Computed values

rVV10 gives the point defect V<sub>Cu</sub><sup>0</sup> in CaCu<sub>2</sub>Sb<sub>2</sub>O<sub>4</sub>Se<sub>2</sub> (I4/mmm) (44-atom host supercell, chemical potentials taken from the elemental phases) (remark: doubtful: it relaxed to a cell whose proportions differ from the given one's by over 8%) a ΔE<sub>f</sub> of 0.96 eV.
DFT-PBEsol predicts that the point defect V<sub>B</sub><sup>0</sup> (9-fold site) in manganese boride (Mn<sub>5</sub>B<sub>3</sub>) (Fmmm) (Mn-rich case, periodic cell with 32 atoms) (remark: doubtful: it relaxed to a cell whose proportions differ from the given one's by over 8%) has a ΔE<sub>f</sub> of 0.73 eV.
r2SCAN+rVV10 gives the point defect V<sub>In</sub><sup>0</sup> in Sc-Ru-In compound Sc<sub>4</sub>Ru<sub>3</sub>In (P4/mmm) (32-atom host supercell, chemical potentials taken from the elemental phases) a ΔE<sub>f</sub> of 1.63 eV.
SevenNet-0 (machine-learned potential) predicts that the point defect V<sub>O</sub><sup>0</sup> (6-fold site) in barium titanium oxide (BaTi<sub>4</sub>O<sub>6</sub>) (P4/mmm) (33-atom host supercell, chemical potentials taken from the elemental phases) has a ΔE<sub>f</sub> of 5.04 eV.
SevenNet-l3i5 (machine-learned potential) predicts that the point defect V<sub>B</sub><sup>0</sup> in c-boron nitride (B-rich case, periodic cell with 54 atoms) has a ΔE<sub>f</sub> of 7.58 eV.
r2SCAN+D3(BJ)-ATM gives a neutral C interstitial in La3Ag5Zn6 (C2/m) (28-atom cell, from the pure elements) (remark: doubtful: it includes the strain energy of another functional's geometry) a ΔE<sub>f</sub> of 1.81 eV.
DFT-r2SCAN predicts that the point defect V<sub>S</sub><sup>0</sup> (site 3 of 3) in ordered Mg<sub>0.5</sub>Zn<sub>0.5</sub>S<sub>0.75</sub>Se<sub>0.25</sub> (Pm) (32-atom host supercell, chemical potentials taken from the elemental phases) has a ΔE<sub>f</sub> of 4.29 eV.
PET-OMAD-S (machine-learned potential) gives the point defect V<sub>Ti</sub><sup>0</sup> in Ti-Ta-Sn compound Ti<sub>2</sub>TaSn (P4<sub>2</sub>/mmc) (32-atom host supercell, chemical potentials taken from the elemental phases) a ΔE<sub>f</sub> of 1.98 eV.